* clean (110) surface of NiAl, surface Ni atom (bonded to H, 6 Al and 4 Ni; 0.2 Å below the adsorbate-free surface's top heavy atom; one of 2 alike) beside reacted AsH3 (split into AsH (on Al and Ni) and 2 × H (on Ni)), 1.08 nm⁻² coverage: r2SCAN+rVV10 (remark: other products may be lower) bonded Ni–H distance 1.66 Å, shortest Ni–Al bond length 2.39 Å, maximum bond distance r_max(Ni–Al) 2.54 Å, smallest bonded Ni–Ni distance 2.57 Å, longest Ni–Ni bond length 2.84 Å
* NiSi(010) (clean surface, Pnma indexing, b = shortest axis), surface Ni atom (bonded to H and 4 Si, and to Al of the adsorbate; 0.2 Å above the adsorbate-free surface's top heavy atom) beside intact adsorbed AlH3(NMe3), 0.89 nm⁻² coverage: r2SCAN+rVV10 (remark: the thin slab distorts; the surface is metastable, as it has a lower form; at best metastable, as a reacted form is lower) bonded Ni–H distance 1.62 Å, shortest Ni–Si bond length 2.26 Å, maximum bond distance r_max(Ni–Si) 2.42 Å, Ni–Al bond length to the adsorbate 2.34 Å